Calculations on Br4 I2 Pu1 Rb2 (C2/m, no. 12) with r²SCAN+rVV10 yield a calculated direct gap E_g^dir of 0.93 eV and a calculated band gap with SOC of 0.72 eV. Calculations on ZrNiAl-type TbPdAl with r2SCAN meta-GGA yield a Drude plasma frequency of 3.71 eV, an rms band velocity at the Fermi level of 4.11 ×10⁵ m/s, a product of electrical resistivity ρ and carrier mean free path λ of 15.5 ×10⁻¹⁶ Ω m², an ω_p,min of 2.91 eV, a ħω_p (max) of 4.93 eV and a resistivity × MFP along the best axis of 9.11 ×10⁻¹⁶ Ω m². Calculations on Ni1 Ti3 (Cmcm, no. 63) with r2SCAN meta-GGA yield a σ_abs/V for a small spherical nanoparticle in water at λ = 400–700 nm of 12 μm²/μm³ and a σ_abs/V for a small spherical nanoparticle in water at λ = 700–1350 nm of 4.0 μm²/μm³. Calculations on La1 Pd2 Zn3 (P6/mmm, no. 191) with r2SCAN meta-GGA yield a mean Bader charge on lanthanum atoms of 1.49 e, a mean Bader charge on palladium atoms of -0.78 e and a mean Bader charge on zinc atoms of 0.02 e.